Calculated properties

B27 titanium monosilicide, +1% uniaxial strain parallel to [001]
functional: PBE
density of electronic states g(E) within roughly 0.2 eV on either side of the Fermi level: 0.319 states/eV per atom

MnNbAs2 (P-3m1)
functional: r2SCAN
density of electronic states g(E) within roughly 0.2 eV on either side of the Fermi level: 0.734 states/eV per atom
average band velocity magnitude at E_F: 3.345 10⁵ m/s
spin polarization around the Fermi energy: -32.67 %
max. atomic spin moment m_s: 3.090 Bohr magnetons

TiSe2, sheet
functional: LDA
density of electronic states g(E) within roughly 0.2 eV on either side of the Fermi level: 0.303 states/eV per atom

ordered GaP₀.₅Sb₀.₅ (#160)
functional: PBE+D3(BJ)
density of electronic states g(E) within roughly 0.2 eV on either side of the Fermi level: 0.042 states/eV per atom

MnCoAl₂ intermetallic (#123)
functional: PBE
density of electronic states g(E) within roughly 0.2 eV on either side of the Fermi level: 0.436 states/eV per atom
average band velocity magnitude at E_F: 4.070 10⁵ m/s
spin polarization around the Fermi energy: -6.14 %
max. atomic spin moment m_s: 2.273 Bohr magnetons

Au₂Cu₂In₃Sn intermetallic (#25)
functional: PBE
density of electronic states g(E) within roughly 0.2 eV on either side of the Fermi level: 0.322 states/eV per atom

PtNiCo₃ intermetallic (#156), in the unit cell of PtNiAl₃
functional: PBEsol
remark: doubtful: a control may not isolate what it is meant to, or may not be quite as described
density of electronic states g(E) within roughly 0.2 eV on either side of the Fermi level: 1.432 states/eV per atom

Al₂C₂Cr₂NbTa (#156)
functional: PBE
density of electronic states g(E) within roughly 0.2 eV on either side of the Fermi level: 0.518 states/eV per atom